Formula	System	Theory	Remark	Result
amorphous HfO2 with a surface OH density of 6.7 nm⁻²	F atom (bonded to Xe; accepting an H bond from O) of intact adsorbed XeF2, adsorbate coverage of 0.84 per nm²	PBEsol ΔSCF on r2SCAN+rVV10 geometries	its lab check passed, but had no case like this; one small patch, and a learned potential made the glass; at best metastable, as a reacted form is lower; less sure, as electrons probably drifted into a level that the hole pulls down	core-level F 1s binding energy (from the vacuum level of the adsorbate-free surface, calibrated to one measured line) 689.92 eV
2×1-reconstructed Si(100) slab with both atoms of every dimer singly F-terminated	surface F atom (bonded to Si, and to Hf of the adsorbate; level with the adsorbate-free surface's top heavy atom) beside intact adsorbed HfCl4, adsorbate coverage of 0.85 per nm²	HSE06 ΔSCF on r2SCAN+rVV10 geometries	its lab check passed, but had no case like this; at best metastable, as a reacted form is lower	core-level F 1s binding energy (from the vacuum level of the adsorbate-free surface, calibrated to one measured line) 692.29 eV
Ru(0001)-(2×2) with 0.25 ML of O in hcp sites	F atom (bonded to C; one of 3 alike) of intact adsorbed CF3COOH, adsorbate coverage of 0.99 per nm²	r2SCAN ΔSCF on r2SCAN+rVV10 geometries	its lab check passed, but had no case like this; a charge-transfer final state, so the main line may lie higher	core-level F 1s binding energy (from the Fermi level, calibrated to one measured line) 688.06 eV
clean α-Al2O3(0001) surface	F atom (bonded to Si, and to Al of the surface; F-Si 1.89 Å, F-surface Al 1.76 Å) of intact adsorbed SiF4, adsorbate coverage of 0.73 per nm²	PBEsol ΔSCF on r2SCAN+rVV10 geometries	its lab check passed, but had no case like this; partly dissociated, with a bond stretched by over 18%; a bond of the surface opens	core-level F 1s binding energy (from the vacuum level of the adsorbate-free surface, calibrated to one measured line) 692.10 eV
(101)-oriented α-cristobalite SiO2 with a single-silanol surface concentration of 4.9 × 10¹⁴ cm⁻²	F atom (in CF2; bonded to C; one of 2 alike) of reacted CF2 (turned into CHF2O (with OH from the slab, on Si)), adsorbate coverage of 0.61 per nm²	PBEsol ΔSCF on r2SCAN+rVV10 geometries	its lab check passed, but had no case like this; other products may be lower	core-level F 1s binding energy (from the vacuum level of the adsorbate-free surface, calibrated to one measured line) 692.44 eV
Ir(111), with a quarter layer of O in fcc hollows (2×2)	F atom (bonded to Ir of the surface; one of 2 alike) of reacted XeF2 (split into Xe (on Ir) and 2 × F (on Ir)), coverage 0.98 per nm²	PBEsol ΔSCF on r2SCAN+rVV10 geometries	its lab check passed, but had no case like this; other products may be lower	core-level F 1s binding energy (from the Fermi level, calibrated to one measured line) 682.04 eV
fluorinated m-ZrO2(-111) at a coverage of 18.0 F atoms nm⁻²	surface F atom (bonded to Zr; level with the surface's top heavy atom; one of 3 alike)	PBEsol ΔSCF on r2SCAN+rVV10 geometries	its lab check passed, but had no case like this; the surface is metastable, as it has a lower form	core-level F 1s binding energy (from the vacuum level, calibrated to one measured line) 690.83 eV
NH2- and NH-covered beta-phase Si3N4(0001) (6.0 and 6.0 per nm², respectively)	F atom (in F5Mo; bonded to Mo; F-Mo 1.91 Å) of the adsorbed product of the step N-H* + MoF6 → N-MoF5* + HF, adsorbate coverage of 0.67 per nm²	PBEsol ΔSCF on r2SCAN+rVV10 geometries	its lab check passed, but had no case like this; the product may have lower forms; less sure, as electrons probably drifted into a level that the hole pulls down	core-level F 1s binding energy (from the vacuum level of the adsorbate-free surface, calibrated to one measured line) 686.83 eV
Mo(110), with half a layer of O in threefold hollows (2×1)	F atom (bonded to Mo, and to 2 Mo of the surface; one of 2 alike) of intact adsorbed MoF6, coverage 0.89 per nm²	PBEsol ΔSCF on r2SCAN+rVV10 geometries	its lab check passed, but had no case like this; partly dissociated, with a bond stretched by over 18%; at best metastable, as a reacted form is lower; a bond of the surface opens	core-level F 1s binding energy (from the Fermi level, calibrated to one measured line) 684.77 eV